*CH₃N → *CH₃ + *N over Ru(10-11) / rev-vdW-DF2 (remark: not checked against measurements) / reaction energy (each species adsorbed separately) -0.22 eV
reaction Mo(N(CH3)2)* + O* → Mo(CH3NCH2)* + OH* on Mo(111) / optB88-vdW//rev-vdW-DF2 (remark: this method puts whole depositions too far uphill) / reaction energy (each species adsorbed separately) 0.65 eV
amorphous SiO2, reaction Si-O + HF → Si-F + H-O of one molecule with one Si-O bond, lowest found in a search over such bonds / rev-vdW-DF2 on r2SCAN+rVV10 geometries (remark: the same calculation in r2SCAN+rVV10 missed its lab check on reaction energies; a learned potential made the glass) / reaction energy (from the free gas and the empty glass, negative if favourable) -0.98 eV
a-Al₂O₃ with an OH site density of 7.2 sites/nm², reaction OH* + iPrOH → OiPr* + H2O (iPrOH = isopropanol), in-plane cell area 1.11 nm² / r2SCAN+rVV10 (remark: not checked against measurements; one patch of a glass that a learned potential made; the slab has a lower form) / reaction energy (from the separated reactants to the adsorbed products) -0.71 eV / reaction energy (from the separated reactants to the separated products) -0.10 eV / desorption energy of the gaseous product 0.61 eV
dissociation of adsorbed SiH₂Cl into SiH₂* and Cl* on Si-terminated Mo₃Si(110) / optB88-vdW//rev-vdW-DF2 (remark: not checked against measurements) / reaction energy (each species adsorbed separately) -0.04 eV
bare TiN(100), reaction benzotriazole → C6H5N3* (with its ring open), 1.16 nm² cell / optB88-vdW//r2SCAN+rVV10 (remark: not checked against measurements) / reaction energy (from the separated reactants to the adsorbed products) -2.00 eV
Cu(100) with 1.0 I per nm² on its terrace, etch step *Cu + *I → CuI(g) (the Cu is an adatom, and takes I from the terrace), 1.01 nm² cell / rev-vdW-DF2//r2SCAN+rVV10 (remark: not checked against measurements) / reaction energy (to the separated products) 3.06 eV / reaction energy (to the adsorbed products, before desorption) 0.09 eV / desorption energy of the gaseous product 2.96 eV
scission of SiHCl* into SiCl* and H* on the (100) face of the δ phase of Ni₂Si terminated by Ni (axes b < a < c) / optB88-vdW//rev-vdW-DF2 (remark: not checked against measurements) / reaction energy (each species adsorbed separately) 0.12 eV